DFT-PBEsol gives hexagonal Zr₃PbSe₄ (space group P6̄m2, #187) an enthalpy of formation of -1.2 eV per atom.
DFT-r2SCAN predicts that cubic Ru₃HfB (space group Pm3̄m, #221) has a V/N of 14 Å³ per atom.
r2SCAN+rVV10 with independent particles and HSE06's gap, at 589 nm predicts that RbIBr2 (space group Pnma) has a refractive-index anisotropy Δn at 589 nm (when below the direct energy gap) of 0.928 and an index of refraction at λ = 589 nm (if hν is below the direct bandgap) of 2.29.
r2SCAN+rVV10 predicts that orthorhombic Li₂Si₆O₁₃ (space group Aem2, #39) has a static k value of 4.
DFT-HSE06 gives Ba2InTaO6 (space group Fm-3m) a computed electronic band gap of 6.0 eV.
DFT-r2SCAN gives orthorhombic PtLi₂H₂ (space group Immm, #71) a magnetization M of 0.0 Bohr magnetons per atom.
r2SCAN+rVV10 gives Ga3SbTe2 (space group P3m1) a V/N of 30 Å³ per atom.
DFT-r2SCAN gives tetragonal YLaO₂Te (space group P4/nmm, #129) a V/N of 21 Å³ per atom.